O-covered Mo(110) (0.50 ML, threefold sites, 2×1), C atom (in C4H10AlO; bonded to 3 H and Al) of reacted AlMe2(OiPr) (split into C4H10AlO (on Mo and O) and CH3 (on Mo)), surface coverage 0.89 nm⁻² by PBEsol ΔSCF on r²SCAN+rVV10 geometries (remark: its lab check passed, but had no case like this; other products may be lower; the hole is probably overscreened in this small cell) → C 1s core-electron binding energy (CEBE) from EF on a scale anchored to one measured line 284.37 eV